First-principles data

Task: estimate the r2SCAN meta-GGA result for NaOH·H2O (Pbca).
Answer: formation energy -1.3 eV per atom
Experimentally, it has a formation enthalpy of -732.7 kJ/mol for NaOH(H2O) (298 K).

Q: What does r2SCAN meta-GGA give for Ni₄B₃ (C222₁)?
A: The formation energy is -0.3 eV per atom.
Experiment gives Ni4B3 (orthorhombic, Pnma) a formation enthalpy of -179.1 kJ/mol (298 K).

Task: estimate the r2SCAN meta-GGA result for CaMgAlPN₄ (P3₁).
Answer: formation energy -1.3 eV per atom

Q: What does r2SCAN+rVV10 give for TiSiO4 (Cmmm)?
A: The formation energy is -3.1 eV per atom.

Task: estimate the r2SCAN+rVV10 result for Bi₅Te₄Se₂Cl₂ (R3̄m).
Answer: formation energy -0.5 eV per atom

Task: estimate the r2SCAN+rVV10 result for ordered In₁.₅Ga₀.₅O₃ (Ia3̄).
Answer: formation energy -1.9 eV per atom

Task: estimate the r2SCAN meta-GGA result for Ba₃InO (Imma).
Answer: formation energy -1.4 eV per atom

Q: What does r2SCAN meta-GGA give for LaTaO₄ (P2/c)?
A: The formation energy is -3.5 eV per atom.

Q: What does r2SCAN+rVV10 give for BaLaAgTe₃ (Cmcm)?
A: The formation energy is -1.6 eV per atom.

Task: estimate the HSE06 hybrid DFT result for ordered Ga₀.₇₅Al₀.₂₅N (Cmcm).
Answer: formation energy -0.7 eV per atom

Task: estimate the r2SCAN meta-GGA result for KRh₅P₃ (P4/nmm).
Answer: formation energy -0.8 eV per atom

Task: estimate the r2SCAN+rVV10 result for chalcopyrite AgAlTe₂.
Answer: formation energy -0.4 eV per atom

Task: estimate the r2SCAN+rVV10 result for Sr2Ca3V3O13 (P-1).
Answer: formation energy -3.1 eV per atom

Task: estimate the r2SCAN meta-GGA result for ScReN₃ (R3c) (spin polarization neglected).
Answer: formation energy -0.8 eV per atom

Task: estimate the r2SCAN+rVV10 result for Sr₈Au₂Se₇ (R3̄m).
Answer: formation energy -2.0 eV per atom

Task: estimate the r2SCAN meta-GGA result for LiZr₇Zn₈ (P4/mmm).
Answer: formation energy -0.3 eV per atom

Q: What does r2SCAN meta-GGA give for W2Co (P42/mnm)?
A: The formation energy is 0.1 eV per atom.

Q: What does r2SCAN+rVV10 give for Ge₃I₄Br₂ (Fdd2)?
A: The formation energy is -0.4 eV per atom.

Task: estimate the r2SCAN meta-GGA result for NiRhSb₂ (Pnnm).
Answer: formation energy -0.4 eV per atom

Task: estimate the GGA-PBEsol result for RhBi₂ (P31m).
Answer: formation energy -0.2 eV per atom

Q: What does r2SCAN+rVV10 give for Lu2SeS2 (P3121)?
A: The formation energy is -2.2 eV per atom.

Task: estimate the r2SCAN meta-GGA result for ScMg5 (P-3m1).
Answer: formation energy 0.0 eV per atom

Q: What does r2SCANh give for K₁₅AgN₁₆O₁₆F₃₂ (Cm)?
A: The formation energy is -1.4 eV per atom.

Task: estimate the r2SCAN meta-GGA result for RhCu₃H (Imma).
Answer: formation energy 0.0 eV per atom

Task: estimate the r2SCAN meta-GGA result for Dy₁₁Y₅O₂₄ (P1).
Answer: formation energy -3.9 eV per atom

Task: estimate the r2SCAN meta-GGA result for CsRbTlAlO4 (I-4).
Answer: formation energy -1.9 eV per atom

Q: What does r2SCAN meta-GGA give for Ra₂MgMoO₆ (Fm3̄m)?
A: The formation energy is -2.8 eV per atom.

Task: estimate the HSE06 hybrid DFT result for LiGeS₂ (Pbam).
Answer: formation energy -0.7 eV per atom

Q: What does r2SCAN meta-GGA give for IrPt₃Si₂ (Pmmm)?
A: The formation energy is -0.8 eV per atom.

Q: What does r2SCAN meta-GGA give for Zn₅Sb₄O₁₅ (P3c1)?
A: The formation energy is -1.6 eV per atom.

Q: What does r2SCAN+rVV10 give for PbPdO₂ (Imma)?
A: The formation energy is -1.0 eV per atom.

Q: What does r2SCAN meta-GGA give for Mn₆Ge (C2/m)?
A: The formation energy is -0.1 eV per atom.